LC-ωPBE-D3(BJ)/SMD//B3LYP-D4 run on water-induced rupture of the Si–Si bond in the model SiGeSn cluster Si(SiH3)(SnH3)(OH)-SiH3 in aqueous medium, +3 explicit H2O, pure H2O, direct, no adduct (remark: this method missed its lab check) finished: Gibbs energy of the reactant complex relative to the separated reactants (25 °C) = 12.3 kJ/mol, Gibbs energy of the first transition state relative to the separated reactants (Si-O forms, Si-Si breaks and H transfer, 25 °C) = 129.1 kJ/mol, Gibbs energy of the intermediate relative to the separated reactants (with the bond broken and a new group on the center, 25 °C) = 110.9 kJ/mol, Gibbs energy of the second transition state relative to the separated reactants (2 H transfers, 25 °C) = 127.6 kJ/mol, Gibbs energy of the product complex relative to the separated reactants (25 °C) = -63.2 kJ/mol
ωB97M-V/SMD//B3LYP-D4 run on OH⁻ attack on a Si(NH2)3-NHSi(CH3)3 cluster representing SiCN with Si–N bond rupture in aqueous medium, with 3 extra explicit water molecules and 1 M etchant, via an associative route (remark: this method missed its lab check) finished: Gibbs energy of the reactant complex relative to the separated reactants (25 °C) = 27.1 kJ/mol, Gibbs energy of the first transition state relative to the separated reactants (Si-O forms, 25 °C) = 71.5 kJ/mol, Gibbs energy of the first intermediate relative to the separated reactants (adduct, 25 °C) = 47.5 kJ/mol, Gibbs energy of the second transition state relative to the separated reactants (H transfer, 25 °C) = 69.0 kJ/mol, Gibbs energy of the second intermediate relative to the separated reactants (adduct, 25 °C) = 48.3 kJ/mol, Gibbs energy of the product complex relative to the separated reactants (25 °C) = -13.6 kJ/mol
ωB97M-V/C-PCM//B3LYP-D4 run on F⁻-mediated hydrolysis of the Si–O linkage in the SiO2 model compound SiF3-OSi(OH)3 under aqueous conditions, with 3 extra explicit water molecules and 1 M etchant, via an associative route (remark: this method missed its lab check) finished: Gibbs energy of the reactant complex relative to the separated reactants (25 °C) = -2.6 kJ/mol, Gibbs energy of the first transition state relative to the separated reactants (Si-O forms and 2 H transfers, 25 °C) = 19.2 kJ/mol, Gibbs energy of the intermediate relative to the separated reactants (adduct, 25 °C) = -31.0 kJ/mol, Gibbs energy of the product complex relative to the separated reactants (25 °C) = -24.9 kJ/mol
ωB97M-V/C-PCM//B3LYP-D4 run on HF-mediated Si–Ge bond scission in the SiGe model cluster SiH(GeH3)(OH)-GeH3 in water, with 3 extra explicit water molecules and 1 M etchant, via an associative route (remark: this method missed its lab check) finished: Gibbs energy of the reactant complex relative to the separated reactants (25 °C) = 26.4 kJ/mol, Gibbs energy of the first transition state relative to the separated reactants (Si-F forms and 2 H transfers, 25 °C) = 61.4 kJ/mol, Gibbs energy of the first intermediate relative to the separated reactants (adduct, 25 °C) = 63.1 kJ/mol, Gibbs energy of the second transition state relative to the separated reactants (Si-Ge breaks, 25 °C) = 79.8 kJ/mol, Gibbs energy of the second intermediate relative to the separated reactants (with the bond broken and a new group on the center, 25 °C) = 60.1 kJ/mol, Gibbs energy of the product complex relative to the separated reactants (25 °C) = -77.9 kJ/mol
LC-ωPBE-D3(BJ)/SMD//B3LYP-D4 run on the aqueous cleavage of the Ge-N bond of Ge(OH)3-NH2 (a cluster model of the oxidised surface of a nitride of Ge) by OH⁻, 3 further explicit waters, etchant at 1 mol/L, associative path (remark: this method missed its lab check) finished: Gibbs energy of the reactant complex relative to the separated reactants (25 °C) = 5.8 kJ/mol, Gibbs energy of the first transition state relative to the separated reactants (Ge-O forms and H transfer, 25 °C) = 33.8 kJ/mol, Gibbs energy of the first intermediate relative to the separated reactants (adduct, 25 °C) = 2.1 kJ/mol, Gibbs energy of the second transition state relative to the separated reactants (H transfer, 25 °C) = 19.7 kJ/mol, Gibbs energy of the second intermediate relative to the separated reactants (adduct, 25 °C) = 5.5 kJ/mol, Gibbs energy of the third transition state relative to the separated reactants (H transfer, 25 °C) = 4.3 kJ/mol
ωB97M-V/C-PCM//B3LYP-D4 run on HF2⁻-induced cleavage in water of the Ge–Si bond in a Ge(OSiH3)2(SiH3)-SiH3 cluster representing SiGe below its native oxide layer, with 3 extra explicit water molecules and 1 M etchant, via an associative route (remark: this method missed its lab check) finished: Gibbs energy of the reactant complex relative to the separated reactants (25 °C) = 27.5 kJ/mol, Gibbs energy of the first intermediate relative to the separated reactants (adduct, 25 °C) = 33.3 kJ/mol, Gibbs energy of the second intermediate relative to the separated reactants (with the bond broken and a new group on the center, 25 °C) = 137.8 kJ/mol, Gibbs energy of the product complex relative to the separated reactants (25 °C) = -32.1 kJ/mol
r²SCAN-D4/SMD//B3LYP-D4 run on Si–N bond cleavage in the silicon oxynitride cluster model Si(OSiH3)2(NH2)-NHSiH3 by HF in aqueous solution, with 3 extra explicit water molecules and 1 M etchant, via an associative route (remark: this method missed its lab check) finished: Gibbs energy of the reactant complex relative to the separated reactants (25 °C) = 10.6 kJ/mol, Gibbs energy of the first transition state relative to the separated reactants (Si-F forms, 25 °C) = 19.0 kJ/mol, Gibbs energy of the first intermediate relative to the separated reactants (adduct, 25 °C) = -30.8 kJ/mol, Gibbs energy of the second transition state relative to the separated reactants (Si-O forms, 25 °C) = 11.3 kJ/mol, Gibbs energy of the second intermediate relative to the separated reactants (adduct, 25 °C) = 2.0 kJ/mol, Gibbs energy of the third transition state relative to the separated reactants (2 H transfers, 25 °C) = 8.5 kJ/mol
ωB97M-V/C-PCM//B3LYP-D4 run on wet chemical oxidation of the Ge-Si bond in SiGe (cluster model Ge(SiH3)(OH)2-SiH3) by ClO⁻ in water, stepwise oxidation mechanism, 3 additional explicit waters, etchant concentration 1 mol/L (remark: this method missed its lab check) finished: Gibbs energy of the reactant complex relative to the separated reactants (25 °C) = 14.9 kJ/mol, Gibbs energy of the first transition state relative to the separated reactants (Si-O forms, 25 °C) = 28.8 kJ/mol, Gibbs energy of the intermediate relative to the separated reactants (with the bond whole, 25 °C) = 26.0 kJ/mol, Gibbs energy of the second transition state relative to the separated reactants (Ge-O forms, Ge-Si breaks and O-Cl breaks, 25 °C) = 33.5 kJ/mol, Gibbs energy of the product complex relative to the separated reactants (25 °C) = -434.1 kJ/mol
PBE0-D3(BJ)/SMD//B3LYP-D4 run on the aqueous cleavage of the Si-F bond of Si(OSiH3)3-F (a cluster model of fluorinated SiO2) by water (helped by NH3), 3 further explicit waters, etchant at 1 mol/L, associative path (remark: this method missed its lab check) finished: Gibbs energy of the reactant complex relative to the separated reactants (25 °C) = 31.4 kJ/mol, Gibbs energy of the first transition state relative to the separated reactants (Si-O forms, 25 °C) = 51.9 kJ/mol, Gibbs energy of the first intermediate relative to the separated reactants (adduct, 25 °C) = 40.4 kJ/mol, Gibbs energy of the second intermediate relative to the separated reactants (adduct, 25 °C) = 15.7 kJ/mol, Gibbs energy of the third transition state relative to the separated reactants (Si-F breaks, 25 °C) = 30.0 kJ/mol, Gibbs energy of the product complex relative to the separated reactants (25 °C) = -3.6 kJ/mol
PBE0-D3(BJ)/SMD//B3LYP-D4 run on aqueous cleavage of the Si-Si bond of SiH3-SiH3 (a cluster model of silicon) by HF with acetic acid, explicit solvation by 3 extra waters, 1 molar etchant in preassociated form, direct channel, not via an adduct (remark: this method missed its lab check) finished: Gibbs energy of the reactant complex relative to the separated reactants (25 °C) = 30.0 kJ/mol, Gibbs energy of the transition state relative to the separated reactants (Si-F forms, Si-Si breaks and 4 H transfers, 25 °C) = 110.6 kJ/mol, Gibbs energy of the product complex relative to the separated reactants (25 °C) = -35.7 kJ/mol
ωB97M-V/SMD//B3LYP-D4 run on SiON wet-etch step in which HF2⁻ cleaves the Si-N bond of the model cluster Si(OSiH3)3-NHSiH3 in water, with 3 extra explicit water molecules and 1 M etchant, via an associative route (remark: this method missed its lab check) finished: Gibbs energy of the reactant complex relative to the separated reactants (25 °C) = 29.8 kJ/mol, Gibbs energy of the first transition state relative to the separated reactants (Si-F forms, 25 °C) = 45.3 kJ/mol, Gibbs energy of the first intermediate relative to the separated reactants (adduct, 25 °C) = 29.5 kJ/mol, Gibbs energy of the second transition state relative to the separated reactants (H transfer, 25 °C) = 39.8 kJ/mol, Gibbs energy of the second intermediate relative to the separated reactants (adduct, 25 °C) = 8.7 kJ/mol, Gibbs energy of the third transition state relative to the separated reactants (Si-N breaks, 25 °C) = 22.7 kJ/mol
ωB97M-V/SMD//B3LYP-D4 run on H3PO4-mediated Y–O bond scission in the Y2O3 model cluster Y(OH)F(H2O)-OY(OH)2(H2O) in water, 3 additional explicit H₂O, etchant at 1 mol L⁻¹, path starting with binding of the new group at the metal center (remark: this method missed its lab check; includes the metal's uptake of water; the metal may hold too few waters; forms with a further bridge, which can be much lower, were left out) finished: Gibbs energy of the reactant complex relative to the separated reactants (25 °C) = -117.3 kJ/mol, Gibbs energy of the first transition state relative to the separated reactants (Y-O forms, 25 °C) = -107.8 kJ/mol, Gibbs energy of the first intermediate relative to the separated reactants (with the bond whole and a new group other than water on the metal, 25 °C) = -153.9 kJ/mol, Gibbs energy of the second transition state relative to the separated reactants (Y-O forms, 25 °C) = -151.2 kJ/mol, Gibbs energy of the second intermediate relative to the separated reactants (with the bond whole and a new group other than water on the metal, 25 °C) = -170.8 kJ/mol, Gibbs energy of the third intermediate relative to the separated reactants (with the bond whole and a new group other than water on the metal, 25 °C) = -150.3 kJ/mol
ωB97M-V/C-PCM//B3LYP-D4 run on wet chemical oxidation of the Si-Si bond of SiH2(OH)-Si(SiH3)3 (Si cluster model) with aqueous H2O2, stepwise oxidation mechanism, 3 additional explicit waters, etchant concentration 1 mol/L (remark: this method missed its lab check) finished: Gibbs energy of the reactant complex relative to the separated reactants (25 °C) = 25.1 kJ/mol, Gibbs energy of the first transition state relative to the separated reactants (Si-O forms and H transfer, 25 °C) = 77.2 kJ/mol, Gibbs energy of the second intermediate relative to the separated reactants (adduct, 25 °C) = 37.4 kJ/mol, Gibbs energy of the third transition state relative to the separated reactants (Si-O forms, Si-Si breaks, O-O breaks and H transfer, 25 °C) = 86.2 kJ/mol, Gibbs energy of the product complex relative to the separated reactants (25 °C) = -481.2 kJ/mol
ωB97M-V/C-PCM//B3LYP-D4 run on the aqueous cleavage of the Ge-Si bond of Ge(SiH3)F2-SiH3 (a cluster model of SiGe) by HF2⁻, 3 further explicit waters, etchant at 1 mol/L, associative path (remark: this method missed its lab check) finished: Gibbs energy of the reactant complex relative to the separated reactants (25 °C) = 5.4 kJ/mol, Gibbs energy of the first transition state relative to the separated reactants (Ge-O forms and 2 H transfers, 25 °C) = 59.2 kJ/mol, Gibbs energy of the first intermediate relative to the separated reactants (adduct, 25 °C) = 39.7 kJ/mol, Gibbs energy of the second transition state relative to the separated reactants (Ge-F forms, Ge-O breaks and H transfer, 25 °C) = 56.8 kJ/mol, Gibbs energy of the second intermediate relative to the separated reactants (adduct, 25 °C) = 12.7 kJ/mol, Gibbs energy of the third transition state relative to the separated reactants (Ge-F forms and H transfer, 25 °C) = 88.1 kJ/mol
ωB97M-V/C-PCM//B3LYP-D4 run on the aqueous oxidation of the Si-Sn bond of SiH2(OH)-SnH3 (a cluster model of SiGeSn) by HO2⁻, 3 further explicit waters, etchant at 1 mol/L, multistep oxidation (remark: this method missed its lab check) finished: Gibbs energy of the reactant complex relative to the separated reactants (25 °C) = -20.1 kJ/mol, Gibbs energy of the first transition state relative to the separated reactants (Si-O forms, 25 °C) = 11.3 kJ/mol, Gibbs energy of the first intermediate relative to the separated reactants (adduct, 25 °C) = -14.8 kJ/mol, Gibbs energy of the second transition state relative to the separated reactants (Si-Sn breaks, 25 °C) = -6.2 kJ/mol, Gibbs energy of the second intermediate relative to the separated reactants (with the bond broken and a new group on the center, 25 °C) = -62.8 kJ/mol, Gibbs energy of the third transition state relative to the separated reactants (Sn-O forms and O-O breaks, 25 °C) = -24.2 kJ/mol
DLPNO-CCSD(T)/CBS//B3LYP-D4 plus ωB97M-V/SMD solvation run on aqueous-phase Si–H bond scission by H2O with HF assistance in the Si model cluster Si(SiH3)3-H, with 3 extra explicit water molecules and 1 M etchant, via an associative route (remark: this method missed its lab check) finished: Gibbs energy of the reactant complex relative to the separated reactants (25 °C) = 34.0 kJ/mol, Gibbs energy of the first transition state relative to the separated reactants (Si-O forms and 2 H transfers, 25 °C) = 159.0 kJ/mol, Gibbs energy of the intermediate relative to the separated reactants (adduct, 25 °C) = 145.9 kJ/mol, Gibbs energy of the product complex relative to the separated reactants (25 °C) = -6.2 kJ/mol